| compound | system | theory | remark | quadrupole coupling C_Q of ¹⁷O [MHz] |
|---|---|---|---|---|
| amorphous InGaZnO4 (cooled at 3 K/ps) | O atom (bonded to 2 In and 1 Ga; 3.57 Å from the defect) at an O vacancy holding two H (charge +2; as one H on metal and a hydroxyl; the missing O was bonded to 2 In and 1 Ga; nearest metals Ga at 1.9 Å, In at 2.0 Å, In at 2.3 Å, Ga at 3.3 Å and Zn at 3.6 Å) | HSE06 on r2SCAN geometries | such values missed their lab check; a learned potential made the glass | 4.11 |